Simulation summary

formula & space group & theory & result \\
\hline
SnGe3Si8 & #1 & PBEsol & density 3.585 g/cm^3; average nearest-neighbour interatomic distance 2.377 angstrom; unit-cell parameter a 6.822 angstrom; cell length b 6.828 angstrom; lattice constant c 6.831 angstrom; average distance d_avg from Ge to the 4 nearest atoms 2.436 angstrom \\
InGaSc2O6 & R3 & PBE & density 5.216 g/cm^3; average nearest-neighbour interatomic distance 2.038 angstrom; unit-cell parameter a 5.330 angstrom; lattice constant c 14.38 angstrom; average distance d_avg from Sc to the 6 nearest atoms 2.143 angstrom \\
Ca2SeSO6 & Pmn21 & PBE & density 3.242 g/cm^3; average nearest-neighbour interatomic distance 1.787 angstrom; unit-cell parameter a 8.465 angstrom; cell length b 6.653 angstrom; lattice constant c 5.224 angstrom; average distance d_avg from Se to the 3 nearest atoms 1.734 angstrom \\
ordered Al0.5In0.5B5As6 & #8 & PBEsol & density 5.170 g/cm^3; average nearest-neighbour interatomic distance 2.102 angstrom; unit-cell parameter a 12.26 angstrom; cell length b 6.958 angstrom; lattice constant c 10.56 angstrom; lattice angle β of the conventional cell 125.0 deg \\
LaY5Nb2O14 & C2/m & PBE & density 5.527 g/cm^3; average nearest-neighbour interatomic distance 2.102 angstrom; unit-cell parameter a 7.423 angstrom; cell length b 10.63 angstrom; lattice constant c 7.565 angstrom; lattice angle β of the conventional cell 90.07 deg \\
ordered Ge0.5Si1.5CN4 & #6 & r2SCAN & density 3.754 g/cm^3; average nearest-neighbour interatomic distance 1.602 angstrom; unit-cell parameter a 7.298 angstrom; cell length b 2.800 angstrom; lattice constant c 7.306 angstrom; lattice angle β of the conventional cell 119.8 deg \\
Ga2Al2N2AsP & #6 & PBE & density 4.113 g/cm^3; average nearest-neighbour interatomic distance 2.062 angstrom; average distance d_avg from P to the 4 nearest atoms 2.318 angstrom; average distance d_avg from As to the 4 nearest atoms 2.371 angstrom \\
ordered Al0.75Ga0.25P0.25Sb0.75 & #38 & PBEsol & density 4.227 g/cm^3; average nearest-neighbour interatomic distance 2.526 angstrom; unit-cell parameter a 4.237 angstrom; cell length b 8.476 angstrom; lattice constant c 11.97 angstrom; average distance d_avg from Ga to the 4 nearest atoms 2.590 angstrom \\